{"formula": "MnGa2S2Se2", "sg": "P1", "xc": "PBEsol+DMFT", "maximum long-time d-shell magnetic moment in the paramagnetic phase [μ_B]": 4.798, "maximum short-time (τ = 0) d-shell moment [μ_B]": 4.819}
{"formula": "2H-BaNiO3", "sg": "P63/mmc", "case": "-3% uniaxial strain along [0001]", "xc": "PBEsol+DMFT", "maximum long-time d-shell magnetic moment in the paramagnetic phase [μ_B]": 0.040, "maximum short-time (τ = 0) d-shell moment [μ_B]": 1.173}
{"formula": "LaNiO4", "sg": "P-1", "case": "-2% uniaxial strain along [001]", "xc": "PBEsol+DMFT", "maximum long-time d-shell magnetic moment in the paramagnetic phase [μ_B]": 1.051, "maximum short-time (τ = 0) d-shell moment [μ_B]": 1.358}
{"formula": "NiAuIn", "sg": "Imma", "xc": "PBEsol+DMFT", "maximum long-time d-shell magnetic moment in the paramagnetic phase [μ_B]": 0.066, "maximum short-time (τ = 0) d-shell moment [μ_B]": 0.976, "m*/m_band": 1.293}
{"formula": "Pb2MnTeO6", "sg": "Fm-3m", "xc": "PBEsol+DMFT", "remark": "not the ground state", "maximum long-time d-shell magnetic moment in the paramagnetic phase [μ_B]": 4.778, "maximum short-time (τ = 0) d-shell moment [μ_B]": 4.801}
{"formula": "PdSnBi2", "sg": "Cmmm", "case": "on the lattice of PdSnSb2", "xc": "PBEsol+DMFT", "maximum long-time d-shell magnetic moment in the paramagnetic phase [μ_B]": 0.024, "maximum short-time (τ = 0) d-shell moment [μ_B]": 0.688, "m*/m_band": 1.004}
{"formula": "ScNbMoGa", "sg": "P4mm", "xc": "PBEsol+DMFT", "maximum long-time d-shell magnetic moment in the paramagnetic phase [μ_B]": 0.104, "maximum short-time (τ = 0) d-shell moment [μ_B]": 1.736, "m*/m_band": 1.085}
{"formula": "InMnGaF6", "sg": "P312", "case": "-1.5% biaxial strain in the (0001) plane", "xc": "PBEsol+DMFT", "maximum long-time d-shell magnetic moment in the paramagnetic phase [μ_B]": 4.917, "maximum short-time (τ = 0) d-shell moment [μ_B]": 4.926}
{"formula": "SrMn2Sb2", "sg": "I4/mmm", "case": "at 0.5 GPa", "xc": "PBEsol+DMFT", "maximum long-time d-shell magnetic moment in the paramagnetic phase [μ_B]": 4.642, "maximum short-time (τ = 0) d-shell moment [μ_B]": 4.683}
{"formula": "TiMnTe4", "sg": "P-3m1", "case": "at 2 GPa", "xc": "PBEsol+DMFT", "maximum long-time d-shell magnetic moment in the paramagnetic phase [μ_B]": 2.986, "maximum short-time (τ = 0) d-shell moment [μ_B]": 3.239}
{"formula": "Ta2Nb3V", "sg": "R-3m", "xc": "PBEsol+DMFT", "maximum long-time d-shell magnetic moment in the paramagnetic phase [μ_B]": 0.241, "maximum short-time (τ = 0) d-shell moment [μ_B]": 1.872, "m*/m_band": 1.109}
{"formula": "TaNbSi3C5", "sg": "P3m1", "case": "at 1.5 GPa", "xc": "PBEsol+DMFT", "maximum long-time d-shell magnetic moment in the paramagnetic phase [μ_B]": 0.079, "maximum short-time (τ = 0) d-shell moment [μ_B]": 1.626, "m*/m_band": 1.025}
{"formula": "Pt2Co5NiGe4", "sg": "Fmm2", "xc": "PBEsol+DMFT", "maximum long-time d-shell magnetic moment in the paramagnetic phase [μ_B]": 0.649, "maximum short-time (τ = 0) d-shell moment [μ_B]": 1.518, "m*/m_band": 1.771}
{"formula": "PdAlTe4", "sg": "P-1", "xc": "PBEsol+DMFT", "maximum long-time d-shell magnetic moment in the paramagnetic phase [μ_B]": 0.024, "maximum short-time (τ = 0) d-shell moment [μ_B]": 0.810, "m*/m_band": 1.006}
{"formula": "BaMnWO6", "sg": "P312", "case": "+2% uniaxial strain along [11-20]", "xc": "PBEsol+DMFT", "maximum long-time d-shell magnetic moment in the paramagnetic phase [μ_B]": 2.957, "maximum short-time (τ = 0) d-shell moment [μ_B]": 3.159}
{"formula": "BaMo2O4", "sg": "Cmcm", "xc": "PBEsol+DMFT", "maximum long-time d-shell magnetic moment in the paramagnetic phase [μ_B]": 0.487, "maximum short-time (τ = 0) d-shell moment [μ_B]": 1.703, "m*/m_band": 2.180}
{"formula": "HfNiCuIn", "sg": "F-43m", "xc": "PBEsol+DMFT", "maximum long-time d-shell magnetic moment in the paramagnetic phase [μ_B]": 0.064, "maximum short-time (τ = 0) d-shell moment [μ_B]": 0.995, "m*/m_band": 1.127}
{"formula": "Na2NiO2", "sg": "R-3m", "xc": "PBEsol+DMFT", "maximum long-time d-shell magnetic moment in the paramagnetic phase [μ_B]": 1.658, "maximum short-time (τ = 0) d-shell moment [μ_B]": 1.782, "m*/m_band": 3.426}
{"formula": "ZrVS3Te", "sg": "P3m1", "xc": "PBEsol+DMFT", "maximum long-time d-shell magnetic moment in the paramagnetic phase [μ_B]": 1.331, "maximum short-time (τ = 0) d-shell moment [μ_B]": 2.077, "m*/m_band": 2.345}
{"formula": "TiCoCuAl", "sg": "Pmmm", "xc": "PBEsol+DMFT", "maximum long-time d-shell magnetic moment in the paramagnetic phase [μ_B]": 0.210, "maximum short-time (τ = 0) d-shell moment [μ_B]": 1.637, "m*/m_band": 1.269}
{"formula": "Ti4MoPt", "sg": "P4/mmm", "xc": "PBEsol+DMFT", "maximum long-time d-shell magnetic moment in the paramagnetic phase [μ_B]": 0.186, "maximum short-time (τ = 0) d-shell moment [μ_B]": 1.765, "m*/m_band": 1.179}
{"formula": "CoPtF6", "sg": "R-3", "case": "+1.6% biaxial strain in the (10-10) plane", "xc": "PBEsol+DMFT", "maximum long-time d-shell magnetic moment in the paramagnetic phase [μ_B]": 2.926, "maximum short-time (τ = 0) d-shell moment [μ_B]": 2.942}
{"formula": "NbAu4", "sg": "I4/m", "xc": "PBEsol+DMFT", "maximum long-time d-shell magnetic moment in the paramagnetic phase [μ_B]": 0.476, "maximum short-time (τ = 0) d-shell moment [μ_B]": 1.843, "m*/m_band": 1.240}
{"formula": "Ni5SiAs", "sg": "P4/mmm", "xc": "PBEsol+DMFT", "maximum long-time d-shell magnetic moment in the paramagnetic phase [μ_B]": 0.056, "maximum short-time (τ = 0) d-shell moment [μ_B]": 0.997, "m*/m_band": 1.318}